Relaxed structures from a DFT study of the Ga vacancy at the Ga core of the 30° Shockley partial in GaSb (F-43m)

They can include metastable forms and reference structures, such as a clean host or a free molecule. Learned potentials proposed many of the starting structures, and made any amorphous part.

The defect in the dipole's cell (Ga287Sb288, charge -2, net moment 1 μB), relaxed in r2SCAN:
575
Lattice="23.1983 -21.2788 1.0439 21.9976 21.2788 -0.9209 0 0 17.3492" pbc="T T T"
Sb 13.516 10.193 -0.394
Ga 16.041 11.079 -0.255
Ga 31.084 11.054 -0.307
Sb 18.607 6.645 -0.199
Sb 26.138 6.622 -0.158
Ga 21.119 7.521 -0.162
Ga 28.637 7.496 -0.211
Sb 28.598 10.15 -0.223
Sb 21.085 10.177 -0.182
Ga 23.594 11.054 -0.173
Sb 16.059 13.742 -0.238
Ga 26.09 14.589 -0.167
Ga 18.572 14.653 -0.171
Sb 23.716 3.086 -0.073
Ga 18.675 3.991 -0.124
Ga 26.214 3.967 -0.095
Sb 23.587 13.71 -0.141
Sb 26.114 17.246 -0.093
Sb 18.618 17.319 -0.11
Ga 21.148 18.178 -0.049
Sb 14.019 -0.481 0.149
Ga 23.835 0.432 0.057
Ga 16.462 0.454 0.059
Ga 14.035 -3.145 0.305
Ga 29.069 -3.098 0.265
Sb 31.692 -7.497 0.431
Sb 34.245 -3.855 0.427
Ga 11.612 -6.835 0.503
Ga 34.208 -6.535 0.525
Sb 11.628 -4.219 0.508
Sb 9.081 -7.59 0.642
Ga 6.603 -3.133 0.769
Ga 36.773 -2.862 0.892
Sb 6.645 -0.453 0.931
Ga 4.205 0.48 1.038
Sb 44.519 -0.434 1.143
Ga 42.003 0.456 1.109
Sb 36.902 -0.193 1.173
Sb 4.563 3.122 1.3
Ga 7.117 3.99 1.371
Ga 37.383 4.005 1.549
Sb 7.179 6.653 1.475
Sb 37.364 6.657 1.664
Ga 9.714 7.509 1.688
Ga 12.256 11.118 1.747
Sb 12.361 3.048 1.829
Ga 32.382 7.544 1.805
Sb 32.349 10.187 1.832
Sb 34.884 3.16 1.868
Ga 14.868 3.984 1.948
Sb 14.813 6.644 1.859
Sb 29.901 6.624 1.947
Sb 17.31 10.189 1.926
Sb 10.366 -0.676 2.003
Ga 29.969 3.964 2.022
Sb 22.378 6.629 2.016
Ga 17.331 7.53 1.953
Ga 24.883 7.505 2.01
Sb 24.845 10.16 1.992
Ga 27.346 11.034 1.953
Ga 19.823 11.079 1.977
Sb 19.826 13.741 2.001
Sb 27.331 13.687 1.981
Ga 22.341 14.612 2.034
Sb 19.947 3.095 2.068
Sb 27.476 3.085 2.077
Ga 22.451 3.975 2.082
Sb 22.385 17.27 2.111
Ga 24.894 18.156 2.1
Sb 25.138 -0.452 2.217
Sb 32.521 -0.43 2.175
Ga 20.1 0.446 2.245
Ga 27.635 0.43 2.179
Ga 22.744 -17.27 2.342
Sb 17.611 -0.447 2.289
Ga 12.734 0.44 2.261
Sb 20.248 -18.16 2.358
Sb 22.832 -14.612 2.428
Ga 25.338 -13.726 2.44
Ga 22.828 -6.639 2.44
Sb 22.769 -3.984 2.372
Ga 17.753 -3.102 2.396
Ga 25.273 -3.105 2.376
Ga 17.844 -13.713 2.495
Sb 17.852 -11.06 2.527
Sb 25.366 -11.067 2.472
Ga 20.348 -10.177 2.475
Ga 27.879 -10.186 2.518
Sb 20.327 -7.522 2.458
Sb 27.873 -7.528 2.492
Ga 15.314 -6.665 2.538
Sb 15.272 -4.009 2.483
Sb 30.351 -3.981 2.478
Ga 32.86 -3.049 2.515
Ga 30.388 -6.638 2.572
Ga 10.336 -3.267 2.614
Sb 32.942 -11.09 2.681
Ga 12.858 -10.236 2.665
Sb 12.837 -7.59 2.696
Sb 35.477 -7.482 2.728
Ga 34.876 0.595 2.689
Ga 7.827 -6.719 2.827
Sb 7.84 -4.075 2.883
Ga 38.005 -6.601 2.957
Sb 38.049 -3.939 3.013
Ga 8.107 0.452 2.99
Ga 40.596 -3.081 3.135
Sb 3.021 -0.453 3.201
Ga 0.534 0.458 3.247
Sb 40.833 -0.426 3.332
Ga 38.324 0.391 3.38
Sb 8.431 3.069 3.525
Sb 38.531 3.082 3.736
Ga 36.127 7.539 3.847
Ga 10.996 3.889 3.92
Sb 10.995 6.58 3.89
Sb 13.517 10.191 3.943
Ga 33.662 4.149 3.993
Sb 33.604 6.761 3.992
Ga 13.515 7.513 4.001
Ga 31.102 11.043 4.026
Sb 18.602 6.636 4.138
Ga 28.649 7.509 4.119
Sb 21.085 10.179 4.148
Sb 28.604 10.162 4.112
Ga 16.038 11.084 4.079
Sb 16.051 13.75 4.099
Sb 16.154 3.095 4.161
Sb 31.231 3.086 4.178
Ga 18.67 3.98 4.216
Ga 26.217 3.967 4.24
Sb 26.15 6.623 4.176
Ga 21.113 7.52 4.173
Ga 23.595 11.056 4.162
Sb 23.598 13.715 4.189
Ga 18.576 14.621 4.18
Ga 26.105 14.596 4.166
Sb 26.15 17.257 4.237
Ga 31.279 0.403 4.347
Sb 23.721 3.09 4.262
Sb 18.625 17.278 4.263
Ga 21.145 18.163 4.299
Sb 28.805 -0.456 4.412
Sb 21.398 -0.447 4.4
Ga 16.294 0.449 4.428
Ga 23.887 0.438 4.38
Sb 23.99 -18.16 4.501
Ga 26.51 -17.264 4.521
Ga 21.508 -3.1 4.531
Sb 13.793 -0.476 4.543
Ga 19.013 -17.286 4.555
Sb 19.08 -14.622 4.644
Sb 26.592 -14.606 4.611
Ga 21.575 -13.729 4.604
Sb 21.597 -11.069 4.64
Ga 24.101 -10.184 4.637
Sb 24.085 -7.527 4.619
Ga 26.595 -6.65 4.645
Ga 19.074 -6.644 4.628
Sb 19.017 -3.99 4.563
Sb 26.542 -3.995 4.569
Ga 14.008 -3.126 4.646
Ga 29.051 -3.102 4.61
Ga 29.115 -13.724 4.678
Sb 29.155 -11.06 4.7
Ga 16.605 -10.184 4.706
Sb 16.581 -7.534 4.694
Sb 14.124 -11.101 4.802
Ga 31.68 -10.173 4.822
Sb 31.698 -7.497 4.766
Ga 11.55 -6.66 4.85
Sb 34.246 -3.867 4.758
Ga 34.219 -6.549 4.86
Sb 11.523 -3.987 4.861
Sb 9.074 -7.584 4.979
Ga 6.663 -3.146 5.098
Ga 36.826 -3.057 5.21
Sb 6.905 -0.478 5.203
Ga 34.887 0.69 5.191
Ga 4.399 0.452 5.32
Sb 44.482 -0.448 5.525
Ga 41.992 0.452 5.578
Sb 4.591 3.109 5.625
Sb 37.198 -0.448 5.658
Ga 7.132 3.98 5.689
Sb 7.19 6.645 5.8
Ga 37.358 4.046 5.925
Sb 37.367 6.687 6.005
Ga 9.721 7.504 6.019
Sb 34.885 3.189 6.103
Ga 12.255 11.11 6.085
Sb 12.321 3.028 6.185
Sb 14.799 6.625 6.201
Ga 32.37 7.56 6.195
Sb 32.346 10.2 6.194
Ga 14.847 3.958 6.292
Ga 29.958 3.975 6.322
Sb 22.381 6.632 6.349
Sb 29.892 6.632 6.288
Ga 17.322 7.516 6.288
Ga 24.886 7.504 6.343
Sb 17.308 10.176 6.256
Sb 24.843 10.159 6.328
Ga 27.345 11.03 6.293
Ga 19.825 11.059 6.315
Sb 19.838 13.717 6.341
Sb 27.324 13.681 6.325
Sb 19.953 3.097 6.405
Sb 27.469 3.086 6.42
Ga 22.455 3.977 6.419
Ga 22.35 14.602 6.367
Sb 22.403 17.26 6.443
Ga 24.91 18.158 6.425
Sb 32.748 -0.381 6.451
Ga 20.128 0.447 6.542
Sb 17.646 -0.451 6.561
Sb 25.098 -0.456 6.589
Ga 27.58 0.431 6.572
Sb 20.24 -18.165 6.718
Ga 22.746 -17.27 6.685
Sb 22.764 -3.988 6.715
Ga 17.755 -3.105 6.721
Ga 25.266 -3.108 6.718
Sb 22.823 -14.611 6.767
Ga 17.857 -13.714 6.828
Ga 25.331 -13.72 6.778
Sb 25.366 -11.061 6.809
Ga 20.349 -10.178 6.815
Sb 20.324 -7.524 6.802
Sb 27.884 -7.518 6.828
Ga 22.824 -6.642 6.783
Sb 15.275 -4.012 6.803
Sb 30.376 -3.958 6.809
Ga 12.565 0.422 6.761
Sb 17.854 -11.062 6.866
Ga 27.882 -10.179 6.857
Ga 15.32 -6.667 6.865
Ga 30.404 -6.622 6.906
Ga 32.896 -3.019 6.853
Sb 32.943 -11.095 7.017
Ga 12.857 -10.237 6.97
Sb 12.84 -7.593 6.963
Sb 35.471 -7.491 7.073
Ga 10.305 -3.265 7.139
Ga 7.82 -6.731 7.172
Ga 38.004 -6.636 7.318
Sb 7.814 -4.09 7.257
Sb 38.04 -3.976 7.408
Ga 40.584 -3.106 7.495
Sb 3.095 -0.45 7.466
Ga 0.614 0.456 7.539
Ga 7.931 0.476 7.493
Sb 10.286 -0.67 7.748
Sb 40.768 -0.445 7.767
Ga 38.276 0.473 7.924
Sb 8.391 3.089 7.881
Sb 38.514 3.133 8.1
Sb 10.984 6.584 8.232
Ga 36.122 7.548 8.2
Ga 10.974 3.898 8.269
Ga 33.667 3.991 8.33
Sb 33.636 6.652 8.324
Ga 13.508 7.51 8.339
Sb 13.516 10.186 8.281
Ga 16.045 11.06 8.415
Ga 31.084 11.054 8.372
Sb 16.069 13.719 8.439
Sb 16.171 3.092 8.496
Sb 31.192 3.113 8.507
Ga 18.675 3.991 8.55
Sb 18.607 6.645 8.475
Sb 26.138 6.623 8.518
Ga 21.119 7.521 8.511
Ga 28.638 7.497 8.465
Sb 21.085 10.177 8.492
Sb 28.597 10.151 8.453
Ga 23.594 11.052 8.501
Sb 23.588 13.709 8.534
Ga 18.591 14.606 8.515
Ga 26.09 14.589 8.507
Ga 31.424 0.467 8.6
Sb 23.717 3.088 8.604
Ga 26.216 3.969 8.583
Sb 26.113 17.245 8.583
Sb 18.651 17.26 8.599
Ga 21.172 18.157 8.633
Sb 28.922 -0.447 8.712
Ga 23.835 0.434 8.739
Ga 16.46 0.454 8.733
Sb 24.005 -18.162 8.832
Ga 26.524 -17.267 8.845
Sb 14.017 -0.481 8.823
Sb 21.343 -0.447 8.753
Ga 19.02 -17.279 8.918
Sb 26.597 -14.608 8.939
Ga 21.576 -13.729 8.948
Sb 19.001 -3.987 8.903
Sb 26.552 -3.985 8.903
Ga 21.495 -3.1 8.87
Ga 29.066 -3.098 8.941
Sb 19.078 -14.617 8.989
Ga 29.121 -13.736 9.007
Sb 21.6 -11.069 8.978
Sb 29.155 -11.068 9.035
Ga 16.596 -10.193 9.046
Ga 24.104 -10.183 8.976
Sb 16.566 -7.538 9.035
Sb 24.093 -7.525 8.955
Ga 19.059 -6.643 8.968
Ga 26.604 -6.643 8.981
Ga 14.034 -3.144 8.98
Sb 14.1 -11.078 9.144
Sb 31.691 -7.502 9.105
Sb 34.227 -3.876 9.109
Ga 31.678 -10.178 9.158
Ga 11.613 -6.837 9.182
Ga 34.211 -6.558 9.206
Sb 11.627 -4.22 9.184
Sb 9.08 -7.59 9.318
Ga 6.603 -3.134 9.444
Ga 36.785 -3.043 9.586
Sb 6.642 -0.454 9.603
Ga 4.202 0.478 9.712
Sb 44.595 -0.456 9.838
Ga 42.115 0.441 9.9
Sb 4.562 3.12 9.975
Ga 7.116 3.987 10.044
Sb 36.969 -0.411 10.075
Sb 7.177 6.65 10.15
Ga 37.343 4.024 10.336
Sb 37.364 6.669 10.352
Ga 9.713 7.504 10.363
Ga 12.255 11.106 10.422
Sb 12.36 3.048 10.504
Sb 34.855 3.189 10.531
Sb 14.812 6.642 10.535
Ga 32.382 7.546 10.497
Sb 32.35 10.189 10.514
Ga 14.866 3.982 10.623
Sb 29.9 6.627 10.627
Ga 17.331 7.527 10.629
Sb 17.309 10.185 10.604
Ga 27.345 11.035 10.629
Sb 10.363 -0.675 10.675
Sb 19.946 3.097 10.744
Ga 29.973 3.969 10.706
Sb 22.377 6.631 10.691
Ga 24.882 7.506 10.686
Sb 24.844 10.16 10.668
Ga 19.825 11.067 10.659
Sb 19.832 13.725 10.695
Sb 27.33 13.687 10.657
Ga 22.344 14.604 10.714
Sb 32.557 -0.436 10.849
Sb 27.48 3.086 10.757
Ga 22.45 3.977 10.758
Sb 22.389 17.26 10.802
Ga 24.897 18.153 10.78
Sb 25.142 -0.451 10.898
Ga 12.731 0.439 10.935
Ga 20.097 0.447 10.921
Ga 27.641 0.431 10.868
Ga 22.76 -17.273 11.021
Sb 22.769 -3.985 11.046
Sb 17.609 -0.446 10.964
Sb 20.262 -18.172 11.061
Sb 22.829 -14.615 11.106
Ga 25.337 -13.728 11.114
Sb 25.365 -11.069 11.147
Sb 20.327 -7.525 11.132
Ga 22.827 -6.641 11.115
Sb 30.352 -3.979 11.15
Ga 17.751 -3.101 11.071
Ga 25.273 -3.105 11.052
Ga 17.854 -13.724 11.182
Sb 17.854 -11.069 11.202
Ga 20.348 -10.181 11.151
Ga 27.879 -10.187 11.192
Sb 27.874 -7.528 11.166
Ga 15.313 -6.665 11.213
Ga 30.391 -6.638 11.248
Sb 15.271 -4.008 11.158
Ga 32.866 -3.062 11.216
Ga 10.334 -3.265 11.288
Sb 32.94 -11.096 11.356
Ga 12.861 -10.241 11.353
Sb 12.838 -7.593 11.375
Sb 35.476 -7.498 11.409
Ga 34.877 0.67 11.39
Ga 7.826 -6.719 11.504
Ga 38.015 -6.651 11.641
Sb 7.838 -4.074 11.559
Sb 38.066 -4.004 11.725
Ga 8.104 0.451 11.664
Ga 40.612 -3.112 11.822
Sb 3.039 -0.457 11.887
Ga 0.559 0.454 11.956
Sb 40.908 -0.465 12.059
Ga 38.407 0.312 12.235
Sb 8.429 3.068 12.2
Sb 38.545 3.031 12.445
Ga 10.995 3.888 12.594
Sb 10.994 6.579 12.565
Ga 36.143 7.514 12.561
Sb 13.515 10.188 12.622
Ga 33.677 4.135 12.708
Sb 33.613 6.748 12.677
Ga 13.514 7.511 12.677
Ga 31.102 11.043 12.706
Sb 16.152 3.095 12.836
Sb 18.6 6.638 12.816
Ga 28.647 7.51 12.799
Sb 21.085 10.176 12.831
Sb 28.603 10.163 12.789
Ga 16.038 11.079 12.76
Ga 23.594 11.055 12.84
Sb 16.049 13.741 12.795
Ga 26.104 14.596 12.844
Sb 23.721 3.09 12.937
Sb 31.239 3.086 12.861
Ga 18.668 3.981 12.892
Ga 26.217 3.968 12.918
Sb 26.148 6.624 12.852
Ga 21.112 7.519 12.852
Sb 23.598 13.713 12.871
Ga 18.569 14.625 12.866
Sb 26.15 17.256 12.917
Ga 31.326 0.406 13.034
Sb 18.608 17.281 12.974
Ga 21.13 18.161 12.981
Sb 28.84 -0.453 13.088
Sb 21.395 -0.447 13.074
Ga 16.291 0.45 13.103
Ga 23.884 0.438 13.055
Sb 23.992 -18.161 13.186
Ga 26.51 -17.265 13.196
Sb 19.016 -3.991 13.237
Sb 26.545 -3.992 13.242
Ga 21.508 -3.101 13.205
Sb 13.79 -0.475 13.218
Ga 19.019 -17.308 13.268
Sb 19.081 -14.638 13.33
Sb 26.591 -14.607 13.287
Ga 21.574 -13.735 13.286
Sb 21.596 -11.073 13.315
Ga 24.1 -10.186 13.312
Sb 24.086 -7.528 13.293
Ga 19.074 -6.646 13.302
Ga 26.597 -6.649 13.32
Ga 14.007 -3.126 13.321
Ga 29.056 -3.101 13.287
Ga 29.113 -13.726 13.351
Sb 29.152 -11.063 13.375
Ga 16.606 -10.189 13.381
Sb 16.581 -7.537 13.366
Sb 31.694 -7.504 13.441
Sb 34.246 -3.883 13.434
Sb 14.13 -11.119 13.487
Ga 31.677 -10.177 13.497
Ga 11.549 -6.659 13.525
Ga 34.213 -6.558 13.538
Sb 11.521 -3.986 13.535
Sb 9.074 -7.584 13.655
Ga 6.663 -3.145 13.775
Ga 36.806 -2.989 13.848
Sb 6.91 -0.478 13.882
Ga 35.055 0.632 13.922
Ga 4.407 0.451 14.006
Sb 44.485 -0.451 14.22
Sb 4.59 3.11 14.302
Ga 41.989 0.422 14.36
Ga 7.131 3.981 14.363
Sb 37.365 -0.497 14.533
Sb 7.189 6.646 14.475
Ga 37.445 3.946 14.721
Sb 37.393 6.618 14.701
Ga 9.72 7.505 14.694
Sb 34.931 3.152 14.792
Ga 12.252 11.116 14.76
Sb 12.321 3.029 14.861
Sb 14.799 6.627 14.878
Ga 32.377 7.55 14.878
Sb 17.306 10.18 14.938
Sb 32.349 10.192 14.869
Ga 14.847 3.96 14.968
Ga 29.963 3.973 15.005
Sb 22.38 6.63 15.026
Sb 29.894 6.63 14.963
Ga 17.321 7.519 14.967
Ga 24.885 7.504 15.018
Sb 24.843 10.158 15.004
Ga 27.344 11.03 14.969
Ga 19.823 11.066 14.996
Sb 19.833 13.725 15.025
Sb 27.325 13.681 15.001
Ga 22.346 14.608 15.046
Sb 32.811 -0.38 15.125
Sb 19.952 3.097 15.079
Sb 27.472 3.085 15.094
Ga 22.454 3.976 15.094
Sb 22.396 17.265 15.123
Ga 24.904 18.159 15.103
Sb 17.644 -0.452 15.234
Ga 20.125 0.446 15.216
Ga 27.589 0.429 15.24
Sb 25.104 -0.455 15.258
Sb 20.239 -18.171 15.433
Ga 22.731 -17.269 15.364
Sb 22.826 -14.611 15.447
Sb 22.765 -3.987 15.388
Ga 17.755 -3.106 15.395
Ga 25.268 -3.108 15.391
Ga 12.566 0.424 15.438
Ga 17.855 -13.716 15.513
Ga 25.331 -13.718 15.454
Sb 17.855 -11.063 15.538
Sb 25.367 -11.059 15.485
Ga 20.35 -10.179 15.49
Ga 27.883 -10.177 15.532
Sb 20.324 -7.524 15.475
Sb 27.885 -7.516 15.503
Ga 15.32 -6.669 15.538
Ga 22.825 -6.642 15.456
Sb 15.275 -4.013 15.477
Sb 30.381 -3.956 15.482
Ga 32.903 -3.021 15.532
Ga 12.858 -10.238 15.645
Sb 12.84 -7.594 15.635
Ga 30.405 -6.62 15.581
Sb 32.941 -11.095 15.692
Sb 35.469 -7.488 15.749
Ga 7.82 -6.73 15.847
Ga 10.305 -3.262 15.814
Sb 7.815 -4.088 15.932
Ga 37.991 -6.597 15.998
Sb 38.005 -3.943 16.078
Sb 3.094 -0.45 16.148
Ga 40.522 -2.978 16.152
Ga 0.611 0.454 16.228
Ga 7.935 0.479 16.171
Sb 10.288 -0.668 16.426
Sb 40.44 -0.289 16.382
Sb 8.391 3.092 16.557
Sb 38.584 2.836 16.824
Ga 10.975 3.901 16.944
Sb 10.985 6.588 16.907
Ga 36.132 7.537 16.864
Ga 33.694 3.956 17.017
Sb 33.648 6.628 16.995
Ga 13.509 7.516 17.015
Sb 16.172 3.092 17.171
Sb 31.204 3.108 17.18
Ga 31.436 0.462 17.256
Sb 21.343 -0.448 17.424
Sb 28.929 -0.447 17.376
Sb 24.002 -18.16 17.508
Ga 26.519 -17.265 17.521
Ga 21.496 -3.101 17.543
Ga 18.923 -17.249 17.597
Sb 26.597 -14.607 17.614
Ga 21.58 -13.717 17.624
Sb 24.096 -7.519 17.63
Ga 19.059 -6.644 17.642
Sb 19.001 -3.988 17.576
Sb 26.555 -3.983 17.577
Sb 19.089 -14.599 17.667
Ga 29.121 -13.734 17.682
Sb 21.606 -11.06 17.654
Sb 29.156 -11.066 17.71
Ga 16.594 -10.193 17.717
Ga 24.107 -10.175 17.651
Sb 16.565 -7.538 17.707
Ga 26.606 -6.64 17.655
Sb 14.102 -11.086 17.812
Ga 31.678 -10.172 17.832
